First-principles data

At the HSE06 on r2SCAN geometries level, an In atom (bonded to 6 O; to 5 O without the defect; 2.67 Å from the defect) at interstitial H (charge +1; as a hydroxyl; nearest metals In at 2.5 Å, In at 2.7 Å, In at 2.7 Å, Zn at 2.8 Å and Zn at 3.0 Å) in amorphous 5:1:6 indium-gallium-zinc oxide (remark: such values missed their lab check, which had only other elements; a learned potential made the glass; the sign means little, as η is near 1) shows a ¹¹⁵In C_Q of -170 MHz.
According to r2SCAN, an In atom (bonded to 6 O; 3.70 Å from the defect) at an O vacancy holding one H (charge +1; as H on metal; the missing O was bonded to 4 In; nearest metals In at 1.8 Å, In at 2.6 Å, In at 2.6 Å, In at 3.6 Å and In at 3.6 Å) in In2O3 with an amorphous structure (remark: such values missed their lab check, which had only other elements; a learned potential made the glass; includes a lasting rearrangement of the glass) has a ¹¹⁵In C_Q of 240 MHz and an EFG asymmetry parameter η of 0.11.
According to HSE06 on r2SCAN geometries, an In atom (bonded to 7 O at 2.12 to 2.52 Å) in amorphous 1:1:2 indium-gallium-zinc oxide (no defects, quench #5) (remark: such values missed their lab check, which had only other elements; a learned potential made the glass) has a ¹¹⁵In C_Q of -122 MHz.
According to LAK on r2SCAN geometries, an In atom (bonded to 5 O; 3.24 Å from the defect) at an O vacancy holding one H (charge +1; as H on metal; the missing O was bonded to 2 Ga and 1 Zn; nearest metals Ga at 1.8 Å, Zn at 2.0 Å, Ga at 2.8 Å, In at 2.9 Å and In at 3.4 Å) in InGaZnO4 with an amorphous structure (remark: such values missed their lab check, which had only other elements; a learned potential made the glass; includes a lasting rearrangement of the glass; the sign means little, as η is near 1) has a ¹¹⁵In C_Q of 224 MHz.
At the r2SCAN level, an In atom (bonded to 5 O and 1 H; to 6 O without the defect; 1.98 Å from the defect) at an O vacancy holding one H (charge +1; as H on metal; the missing O was bonded to 2 In, 1 Ga and 1 Zn; nearest metals In at 2.0 Å, In at 2.2 Å, Zn at 2.5 Å, Ga at 2.8 Å and Zn at 3.6 Å) in amorphous 5:1:3 indium-gallium-zinc oxide (remark: such values missed their lab check, which had only other elements; a learned potential made the glass; the structure isn't a minimum in HSE06) shows a ¹¹⁵In C_Q of -147 MHz and an EFG asymmetry parameter η of 0.72.
At the LAK on r2SCAN geometries level, an In atom (bonded to 5 O; 3.60 Å from the defect) at interstitial H (charge +1; as a hydroxyl; nearest metals Zn at 2.4 Å, In at 2.8 Å, Zn at 2.8 Å, Zn at 2.8 Å and In at 2.9 Å) in amorphous In-Zn mixed oxide with a molar In-to-Zn ratio of 1:5 (remark: such values missed their lab check, which had only other elements; a learned potential made the glass; includes a lasting rearrangement of the glass) shows a ¹¹⁵In C_Q of -170 MHz.
At the r2SCAN level, an In atom (bonded to 5 O at 2.07 to 2.23 Å) in amorphous 4:2:3 indium-gallium-zinc oxide (no defects, quench #1) (remark: such values missed their lab check, which had only other elements; a learned potential made the glass) shows a ¹¹⁵In C_Q of 191 MHz and an EFG asymmetry parameter η of 0.28.
At the LAK on r2SCAN geometries level, an In atom (bonded to 5 O at 2.10 to 2.18 Å) in amorphous In-Zn mixed oxide with a molar In-to-Zn ratio of 2:1 (no defects, quench #2) (remark: such values missed their lab check, which had only other elements; a learned potential made the glass) shows a ¹¹⁵In C_Q of -107 MHz.
According to r2SCAN, an In atom (bonded to 4 O and 1 H; to 5 O without the defect; 1.91 Å from the defect) at an O vacancy holding two H (charge 0; as two H on metals; the missing O was bonded to 1 In, 2 Ga and 1 Zn; nearest metals Ga at 1.8 Å, Ga at 2.1 Å, In at 2.1 Å, Zn at 2.6 Å and Zn at 3.6 Å) in amorphous 1:2:1 indium-gallium-zinc oxide (remark: such values missed their lab check, which had only other elements; a learned potential made the glass) has a ¹¹⁵In C_Q of 359 MHz and an EFG asymmetry parameter η of 0.53.
According to LAK on r2SCAN geometries, an In atom (bonded to 6 O; 2.44 Å from the defect) at an O vacancy (charge +2; the missing O was bonded to 2 In and 1 Ga; nearest metals In at 2.0 Å, In at 2.4 Å, Ga at 2.6 Å, Ga at 3.0 Å and Ga at 3.4 Å) in amorphous 3:2:1 indium-gallium-zinc oxide (remark: such values missed their lab check, which had only other elements; a learned potential made the glass) has a ¹¹⁵In C_Q of -155 MHz.
According to r2SCAN, an In atom (bonded to 5 O; 3.91 Å from the defect) at an O vacancy (charge 0; the missing O was bonded to 2 In and 2 Ga; nearest metals Ga at 1.5 Å, Ga at 1.7 Å, In at 2.3 Å, In at 2.4 Å and Ga at 3.4 Å) in amorphous 4:1:1 indium-gallium-zinc oxide (remark: such values missed their lab check, which had only other elements; a learned potential made the glass; the structure isn't a minimum in HSE06) has a ¹¹⁵In C_Q of -238 MHz and an EFG asymmetry parameter η of 0.51.
At the r2SCAN level, an In atom (bonded to 5 O; 2.92 Å from the defect) at an O vacancy (charge 0; the missing O was bonded to 1 In and 2 Ga; nearest metals Ga at 1.7 Å, Ga at 1.7 Å, In at 2.5 Å, In at 2.9 Å and Ga at 3.2 Å) in amorphous In-Ga mixed oxide with a molar In-to-Ga ratio of 1:1 (remark: such values missed their lab check, which had only other elements; a learned potential made the glass) shows a ¹¹⁵In C_Q of -216 MHz and an EFG asymmetry parameter η of 0.23.